Within RPA@PBEsol//r2SCAN+rVV10, SiCl4(ads) on Si0.5Ge0.5(100)-(2×1)-Cl, with two Cl per dimer, one on each atom (coverage 0.82 per nm², intact) (remark: not checked against measurements; one random arrangement of the alloy) is found to have an adsorption energy, negative when adsorption is favourable of -0.24 eV.
Within ωB97M-V//ωB97X-D3(BJ), gaseous BiF2 (name: bismuth difluoride) (remark: a ground state's spin is unsure) is found to have a Bi 6p AO contribution to the excess-electron MO (optimized anion) of 89 %, a F 2p AO contribution to the excess-electron MO (optimized anion) of 10 % and a root-mean-square (RMS) radius of the orbital occupied by the extra electron in the geometry-optimized anion of 1.8 Å.
the gas-phase dissociative electron attachment e⁻ + MeCp → C6H6 (SMILES CC1=CC=C[C]1) + H⁻ (parent molecule: methylcyclopentadienyl radical) was studied in PBE0-D3(BJ)//ωB97X-D3(BJ) (remark: not checked against measurements), where its thermochemical threshold at 0 K equals 4.15 eV.
An H atom (neighbours Ga at 1.60 Å (which has 4 O), Ga at 1.66 Å (4 O); nearest O at 2.27 and 2.30 Å) at interstitial H (charge -1; as H on metal; nearest metals Ga at 1.6 Å, Ga at 1.7 Å, Ga at 2.9 Å, Ga at 3.1 Å and Ga at 3.2 Å) in a-InGaZnO (In:Ga:Zn = 1:4:1) was studied in HSE06 on r2SCAN geometries (remark: such values missed their lab check, which had only other elements; a learned potential made the glass; usually not the lowest form at this charge), where its ²H quadrupole coupling constant C_Q equals 0.105 MHz and its quadrupole asymmetry parameter η equals 0.19.
Within r2SCAN+rVV10 on rescaled r2SCAN geometries, H trapped at a vacancy of Mo in AlMo3 (Pm-3n, No. 223) (H next to 3 Mo and 1 Al, including the vacancy's formation, H taken from H2 gas, removed Mo referred to the pure element) (remark: not checked against measurements) is found to have a heat of solution without zero-point correction of 3.05 eV and a heat of solution with the ZPE correction calculated in r2SCAN of 3.11 eV.
Within r2SCAN with HSE06 band edges, Ga-site Mn in monoclinic gallia (on the 4i site with 6 O neighbours at a mean 2.00 Å) (remark: this method missed its lab check) is found to have a maximum stable charge state, q_max of 1 e and a lowest value of q among the stable charge states of -1 e.
electron-impact ion-pair formation from gas-phase InH3(AsH3) producing InH3⁻ and AsH3⁺ was studied in ωB97M-V//ωB97X-D3(BJ) (remark: not checked against measurements), where its thermochemical threshold at 0 K equals 9.49 eV.
An In atom (bonded to 6 O at 2.06 to 2.28 Å) in amorphous ternary oxide containing indium and gallium in a mole ratio of 3 to 1 (defect-free, quenched sample 2) was studied in LAK on r2SCAN geometries (remark: such values missed their lab check, which had only other elements; a learned potential made the glass; the sign means little, as η is near 1), where its quadrupole coupling constant C_Q of ¹¹⁵In equals -220 MHz.
Within RPBE on rescaled PBEsol geometries, a free-standing 0.68 nm thick (111) film of Pt (platinum) (Fm-3m, No. 225) (3 atomic layers) (remark: not checked against measurements) is found to have an energy per atom relative to the bulk crystal at 0 K of 0.382 eV/atom and an energy relative to bulk, normalised to the nominal surface area (T = 0 K) of 1.33 J m-2.
Within CCSD(T)//ωB97X-D3(BJ), the reaction GaBrI(g) + e⁻ → GaI(g) + Br⁻(g) (remark: not checked against measurements) is found to have a thermochemical threshold at 0 K of -1.67 eV.
a (11-20)-cut slab of B4 (wurtzite, P63mc) GaN with 8 cationic layers and vacuum on both sides (bare) was studied in one-shot HSE06 on r2SCAN+rVV10 orbitals and geometries (remark: not checked against measurements; the k-mesh can miss a band edge), where its mean ionization potential (IP) of the top and bottom surfaces equals 6.66 eV, its average electron affinity (EA) of the top and bottom surfaces equals 3.63 eV and its calculated band gap Eg (counting any surface states) equals 3.03 eV.
the aqueous equilibrium [BF2(OH)(H2O)] + HF ⇌ [BF3(H2O)] + H2O was studied in ωB97M-V/C-PCM//B3LYP-D4 with no outer waters (remark: not checked against measurements, and ωB97M-V/SMD's mean absolute error on binding constants is 8.1 log units), where its decimal logarithm of the equilibrium constant K at 25 °C equals 4.7.
Ni-site P in Ni2Si (dinickel silicide) (Pnma, No. 62) (the 4c Ni site whose nearest neighbor is Si at 2.29 Å) was studied in r2SCAN + defect scattering theory (remark: not checked against measurements), where its Δρ0,avg/c in the dilute limit equals 30.5 μΩ cm per at.%, its a-axis residual resistivity per atomic percent in the dilute limit equals 27.6 μΩ cm per at.%, its residual resistivity increase per at.% of defects along [010], dilute limit equals 29.7 μΩ cm per at.% and its out-of-plane (c-axis) residual resistivity per at.%, dilute limit equals 34.2 μΩ cm per at.%.
Within ωB97X-D3(BJ), an intermediate of the gas-phase reaction Ru(C2H5)Cp(CO)2 + B(OH)(OSiH3)2 → Ru(OB(OSiH3)2)Cp(CO)2 + C2H6 (singlet, whose only reacting bonds are the old Ru-C and the new H-C; second reactant: a molecular model of boron's hydroxyl; surface modeled: silica) is found to have a S_rel (298 K, 1 bar, separated reactants as zero) of -172.3 J/(mol K), an additional inter-reactant Ru–H bond distance of 1.86 Å, a Mayer bond order of the additional Ru–H bond between the two reactants of 0.20 and a Σq_Hirshfeld (atoms of reactant 1) of 0.68 e.
the gas-phase dissociation SeHEt → SeEt + H was studied in ωB97M-V//ωB97X-D3(BJ) (remark: not checked against measurements), where its bond dissociation energy at 0 K equals 3.16 eV.
Within r2SCAN + spin-orbit coupling, YVB4 (Pbam) (r2SCAN structure, axes c < a < b) is found to have a ρ₀λ product along a (constant mean free path approximation) of 73.4 ×10⁻¹⁶ Ω m², a product of bulk resistivity and electron mean free path for current along b, with constant mean free path of 41.6 ×10⁻¹⁶ Ω m², a product of bulk resistivity and electron mean free path for current along c, with constant mean free path of 31.8 ×10⁻¹⁶ Ω m² and a ratio λ/⟨σ⟩ of mean free path to direction-averaged conductivity (constant λ) of 43.4 ×10⁻¹⁶ Ω m².
gaseous Mo(OMe)⁺ (quintet, cation of: methoxomolybdenum) was studied in ωB97X-D3(BJ), where its Mo-O internuclear distance equals 1.796 Å.
The band of the N-H stretch of weakly hydrogen-bonded NH bonded to two Si (9 modes per cell) on β-Si3N4(0001) with 6.0 Cl and 6.0 NH per nm² (1.5 nm² cell) was studied in rev-vdW-DF2 (remark: not checked against measurements), where its per-cell infrared absorption intensity for light polarized normal to the surface equals 86 km/mol.
rutile-phase TiO2 containing 2 Y in place of Ti and 1 vacant O site per 8 formula units (lowest arrangement found, (001) film at +2% biaxial strain, space group Imm2, the ideal rutile cell's axes a ≤ b) was studied in PBEsol (remark: not checked against measurements), where its cell length a equals 4.852 Å, its b-axis length equals 4.852 Å, its unit-cell edge length c equals 3.083 Å, its V per formula unit equals 36.08 Å3 and its maximum deviation from 90° of the angles between lattice vectors equals 6.3 °.
the gas-phase reaction Hf(CH3)2Cp2 + Si(NH2)4 → Hf(NHSi(NH2)3)(CH3)Cp2 + CH4 (second reactant: a molecular model of an amino group; surface modeled: silicon nitride) was studied in transition-state theory with Eckart tunneling on ωB97M-V//ωB97X-D3(BJ) (remark: not checked against measurements), where its log10(k∞/cm³ molecule⁻¹ s⁻¹) at 100 °C equals -25.4, its log10(k∞/cm³ molecule⁻¹ s⁻¹) at 200 °C equals -23.7, its log10(k∞/cm³ molecule⁻¹ s⁻¹) at 300 °C equals -22.5 and its log10(k∞/cm³ molecule⁻¹ s⁻¹) at 400 °C equals -21.6.
Within ωB97M-V without VV10//ωB97X-D3(BJ), gaseous AsH2Me (name: methylarsine) is found to have a molecular dipole moment of 0.83 D.
The reaction Ru(chd)(CO)3 → C9H7O3Ru* + H* (by C-H scission; Ru(chd)(CO)3 = tricarbonyl(1,3-cyclohexadiene)ruthenium) on clean C54-TiSi2(001) (1.57 nm² cell) was studied in optB88-vdW//r2SCAN+rVV10 (remark: not checked against measurements; the product is barely a minimum; the slab has a lower form), where its reaction energy to the adsorbed products, relative to the separated reactants equals -1.98 eV.
Se-site Sn in gamma-indium(II) selenide (on the 3a site with 3 In neighbours at a mean 2.65 Å) was studied in DD-RSH-CAM, where its (0/-) thermodynamic transition level above the valence band edge equals 0.86 eV and its (0/-) thermodynamic transition level below the conduction band edge equals 0.58 eV.
Within rev-vdW-DF2, the reaction tmeda* → CH3N(CH3)CH2CHN(CH3)CH3* + H* on Ni/Si-terminated NiSi(010) (axes b < a < c) (tmeda: tetramethylethylenediamine) (remark: this method missed its lab check) is found to have a reaction barrier measured from the adsorbed reactant of 1.05 eV and a saddle-point energy with respect to the gaseous reactant of -0.48 eV.
A substitutional Sn atom neighboring C at an interstitial site in diamond cubic elemental silicon (charge +1, spin 1/2, about Cs symmetry, nucleus: C with 3 Si at 1.78 to 1.83 Å, part of the defect and with the most spin) was studied in PBEsol on HSE06 geometries (remark: sensitive to the k-mesh; rough, as it's sensitive to the k-mesh), where its ¹³C Fermi contact term a equals 14.1 MHz and its ¹³C anisotropic hyperfine parameter b (A∥ = a + 2b) equals 16.0 MHz.
Within r2SCAN+rVV10, atomic O adsorbed on bare tetragonal SrTiO3(001), SrO-ended (coverage 0.83 per nm²) (remark: not checked against measurements; the real surface's reconstruction is left out) is found to have an adsorption energy, negative when adsorption is favourable of -2.99 eV and an adsorption energy per half O2 molecule consumed, free O2 as reference of -0.16 eV.
Ta/N co-substituted tetragonal Hf0.5Zr0.5O2 of space group P42/nmc, with Ta on 6.25% of cation sites and N on 3.12% of anion sites (stress-free, one quasi-random Hf15Zr15Ta2O62N2 cell) was studied in HSE06 (remark: not checked against measurements; the tetragonal cell is distorted, and is tetragonal only on average), where its minimum pseudocubic lattice parameter equals 5.066 Å, its intermediate pseudo-cubic cell parameter equals 5.096 Å and its longest cell edge in the pseudocubic setting equals 5.222 Å.
Within ωB97M(2)//PBE0-D3(BJ), the gas-phase reaction [ZnClBr]2 → 2 ZnClBr (remark: not checked against measurements) is found to have a heat of dissociation at 298 K of 86.4 kJ mol⁻¹.
Within r2SCAN, Mo-site Al in α-moly disilicide (I4/mmm, No. 139) (remark: not checked against measurements) is found to have a lowest eigenvalue of the elastic dipole tensor (positive for lattice expansion) of 0.3 eV, an intermediate eigenvalue of the elastic dipole tensor (positive for lattice expansion) of 6.1 eV and a highest principal component of the elastic dipole tensor, P_max (positive for expansion of the host) of 6.1 eV.
Within r2SCAN, an O atom (bonded to 1 In, 1 Ga and 1 Zn; 3.31 Å from the defect) at an O vacancy (charge 0; the missing O was bonded to 3 In and 1 Ga; nearest metals Ga at 1.7 Å, In at 2.2 Å, In at 2.5 Å, In at 2.6 Å and Zn at 3.1 Å) in amorphous In-Ga-Zn oxide (In:Ga:Zn = 1:3:2) (remark: not checked against measurements; a learned potential made the glass; with the core hole its sign may differ) is found to have an initial-state oxygen 1s core-electron binding energy minus its mean value in the film without defects of -0.34 eV and an O 1s binding energy shift without final-state effects, relative to the same atom in the absence of the defect of -0.07 eV.
Within HSE06, Si-site B neighboring Cu at an interstitial site in quartz (silicon(IV) oxide) (P3221, No. 154) (charge -1, spin 1/2, about C2 symmetry, nucleus: Si with 4 O at 1.65 to 1.71 Å and 1 Cu at 2.34 Å, 2.34 Å from the atom with the most spin) (remark: this charge is never the stable one) is found to have a local spin population from Voronoi analysis of 0.229 electrons, an atomic s spin population ρs (PAW sphere) of 0.034 electrons, a l = 1 component of the spin population in the atom's PAW sphere of 0.056 electrons and a d-orbital spin population in the atom's PAW sphere of 0.024 electrons.
a parallel bilayer of SnS2 on GaS sliding from AbbA BcA to AbbA CaB stacking (sites lettered from the bottom, anions in capitals, strained to a common lattice) was studied in LDA (remark: not checked against measurements), where its peak interlayer shear stress (out of AbbA BcA stacking) equals 347 MPa.